Computed values

Task: estimate the G0W0 from r2SCAN + r2SCAN relaxation energies result for Cu at an interstitial site (Cuᵢ) in ferroelectric orthorhombic ZrO₂ (remark: a lower state may be missing; less sure for a partly filled d or f shell; the carriers may be the host's own; the host's gap may be too narrow; not converged with the cell's size; not checked against measurements).
Answer: transition level above valence band (+3/+2) 0.63 eV, transition level above valence band (+2/+1) 2.10 eV and transition level above valence band (+1/-1) 4.57 eV

Q: What does HISS give for a S–C defect pair (S_{Si}–Cᵢ) in Si (net spin 1 μB at charge +1 and 0 μB at charge 0) (remark: the same atoms are lower as another defect; this method missed its lab check)?
A: The transition level above valence band (+1/0) is 0.36 eV and the transition level below conduction band (+1/0) is 1.06 eV.

Task: estimate the HSE result for C on O's site in monoclinic HfO2 (P21/c) (in its lowest form at each charge) (remark: its two charges lie on unlike sites or axes; not checked against measurements).
Answer: transition level above valence band (+1/-2) 2.98 eV, pressure coefficient of the transition level's height above the valence band (+1/-2) 11 meV/GPa and pressure coefficient of the transition level's depth below the conduction band (+1/-2) -11 meV/GPa

Q: What does HSE give for a V_Se+V_Se pair on adjacent sites of one surface sublayer in unsupported monolayer 1T-HfSe₂ (remark: a shallow level, mostly set by the cell's size; depends on the cell's size; such values missed their lab check)?
A: The transition level above valence band (+1/0) is 1.14 eV, the transition level below conduction band (+1/0) is 0.22 eV and the transition level relative to the vacuum level (+1/0) is -5.00 eV.

Q: What does r2SCAN+rVV10 give for N on Te's site beside a vacancy of Te in the same plane in free-standing monolayer 2H-MoTe2 (remark: such values missed their lab check)?
A: The transition level above valence band (-1/-2) is 1.63 eV, the transition level below conduction band (-1/-2) is -0.46 eV and the transition level relative to the vacuum level (-1/-2) is -3.45 eV.

Task: estimate the r²SCAN result for C at an interstitial site (Cᵢ) in zinc-blende Si₀.₅Ge₀.₅ (an ordered alloy, in its lowest form at each charge) (remark: not checked against measurements).
Answer: transition level above valence band (+1/0) 0.08 eV, pressure coefficient of the transition level's height above the valence band (+1/0) -9 meV/GPa and pressure coefficient of the transition level's depth below the conduction band (+1/0) -8 meV/GPa

Q: What does DD-RSH-CAM give for Cd replacing Si (Cd_{Si}) in 4H-SiC (on the 2b site with 4 C neighbours at a mean 1.89 Å)?
A: The transition level above valence band (+1/0) is 0.69 eV, the transition level below conduction band (+1/0) is 2.65 eV, the transition level above valence band (0/-1) is 1.12 eV, the transition level below conduction band (0/-1) is 2.22 eV, the transition level above valence band (-1/-2) is 1.58 eV and the transition level below conduction band (-1/-2) is 1.76 eV.

Task: estimate the HSE result for O on N's site in free-standing monolayer h-BN (remark: the electrons may not be bound; such values missed their lab check).
Answer: transition level above valence band (0/-1) 6.61 eV and transition level relative to the vacuum level (0/-1) 0.04 eV